## KLiN₂Sn (space group P4̄m2), +0.5% isotropic strain within the (100) plane
GW (G0W0 from PBEsol) results
calculated lowest direct bandgap: 1.375 eV

## Sr2MnSbO6 (space group I4/mmm)
DFT-r2SCAN results
net magnetic moment μ: 0.4 μB per atom

## Y<sub>2</sub>Sc<sub>2</sub>GaN<sub>5</sub> (space group I4/mmm, tetragonal)
DFT-PBE results
mass per unit volume: 5.321 g/cm^3
average distance from each atom to its closest neighbor: 2.179 angstrom
a-axis length: 3.345 angstrom
lattice constant c: 22.73 angstrom
average Ga-site bond length (2 nearest neighbors): 2.052 angstrom

## ZrSi<sub>4</sub>Ge<sub>5</sub> (space group R3m, rhombohedral)
DFT (LDA) results
remark: doubtful
DOS within ~0.2 eV of E<sub>F</sub>: 0.140 states/eV per atom

## InAl<sub>2</sub>As<sub>3</sub> (space group P3m1, trigonal)
DFT-PBE results
calculated energy gap: 0.6 eV

## CdZn2SeTe2 (space group Cm), -1.2% biaxial strain in the (010) plane
PBE0@PBE results
calculated energy gap: 2.3 eV

## Y<sub>3</sub>Si<sub>6</sub>N<sub>11</sub> (space group P4bm, tetragonal), +3% (001) biaxial strain, out-of-plane dimension fixed
DFT-r2SCAN results
average distance from each atom to its closest neighbor: 1.833 angstrom
minimum first-shell distance around Si: 1.705 angstrom
longest Si–X distance (X = first-shell neighbor): 1.779 angstrom

## ZrCoSb (space group F-43m), on the lattice of ZrCoBi
WC results
largest single-site spin moment (m<sub>max</sub>): 0.000 μ_B

## silicon(IV) oxide (SiO<sub>2</sub>) (space group Fddd, orthorhombic), uniaxial ε_[001] = +3.6%, ε<sub>⊥</sub> = 0
Tersoff (force field) results
E<sub>strain</sub>: 9.947 meV/atom
uniaxial stress (tension positive): 5.852 GPa

## YZnTlC<sub>2</sub> (space group P-4m2, tetragonal)
DFT-r2SCAN results
remark: doubtful
DOS within ~0.2 eV of E<sub>F</sub>: 0.310 states/eV per atom

## ScTeCl, 2D form, +3% equibiaxial in-plane strain
DFT-PBE results
E<sub>strain</sub>: 10.97 meV/atom
mean normal membrane stress (tension positive): 1.285 N/m

## Zn<sub>6</sub>SSe<sub>5</sub> (space group Cm, monoclinic)
DFT-PBE results
E<sub>form</sub>: -0.7 eV per atom